Calculated properties

1. Cl12Cu3PuRb4 (Fmmm, no. 69): r²SCAN+U+rVV10 electronic DOS at the Fermi energy 0.074 per eV per atom
2. BY (P4/mmm, no. 123): DFT (r2SCAN) electronic DOS at the Fermi energy 0.35 per eV per atom
3. Co7Fe2Y3 (R-3m, no. 166): DFT (r2SCAN) electronic DOS at the Fermi energy 0.63 per eV per atom
4. niobium ditelluride (NbTe2) (P63/mmc, no. 194): r²SCAN+rVV10 electronic DOS at the Fermi energy 0.64 per eV per atom
5. Ir2MoTa (I4/mmm, no. 139): DFT (r2SCAN) electronic DOS at the Fermi energy 0.69 per eV per atom
6. GaSb2Ti6 (P-62m, no. 189): DFT (r2SCAN) electronic DOS at the Fermi energy 0.47 per eV per atom
7. LuPt2Si2 (P4/nmm, no. 129): DFT (r2SCAN) electronic DOS at the Fermi energy 0.45 per eV per atom
8. Y2HfP3 (I4/mmm): DFT (r2SCAN) electronic DOS at the Fermi energy 0.24 per eV per atom
9. GaMoZr (Imma, no. 74): DFT (r2SCAN) electronic DOS at the Fermi energy 0.73 per eV per atom
10. Cu5NbPt6 (Cmmm, no. 65): DFT (r2SCAN) electronic DOS at the Fermi energy 0.35 per eV per atom
11. Sc8Fe2In (Imm2): DFT (r2SCAN) electronic DOS at the Fermi energy 0.79 per eV per atom
12. In4Se3S2 (C2/m): r²SCAN+rVV10 electronic DOS at the Fermi energy 0.22 per eV per atom
13. La12SnSi6 (Im-3): DFT (r2SCAN) electronic DOS at the Fermi energy 0.59 per eV per atom
14. BCaPd2Pt (P4mm, no. 99): DFT (r2SCAN) electronic DOS at the Fermi energy 0.27 per eV per atom
15. Au3Bi4Pd2 (C2/m, no. 12): DFT (r2SCAN) electronic DOS at the Fermi energy 0.38 per eV per atom
16. Cl8In2NpSr (P2/m, no. 10): r²SCAN+rVV10 electronic DOS at the Fermi energy 0.32 per eV per atom
17. Ge2Mn2Zr (I4/mmm, no. 139): DFT (r2SCAN) electronic DOS at the Fermi energy 0.47 per eV per atom
18. Pt2Rh (Cmcm, no. 63): DFT (r2SCAN) electronic DOS at the Fermi energy 1.28 per eV per atom
19. GaS2TeY4 (P2/m, no. 10): DFT (r2SCAN) electronic DOS at the Fermi energy 0.41 per eV per atom
20. AlZn4Zr5 (P4/mmm, no. 123): DFT (r2SCAN) electronic DOS at the Fermi energy 0.44 per eV per atom
21. Ag8Cu (C2/m, no. 12): DFT (r2SCAN) electronic DOS at the Fermi energy 0.26 per eV per atom
22. CaGaAl (P4/nmm): DFT (r2SCAN) electronic DOS at the Fermi energy 0.26 per eV per atom
23. AgPt5Sc6 (Immm, no. 71): DFT (r2SCAN) electronic DOS at the Fermi energy 0.64 per eV per atom
24. La5Si3 (P63/mcm, no. 193): DFT (r2SCAN) electronic DOS at the Fermi energy 0.69 per eV per atom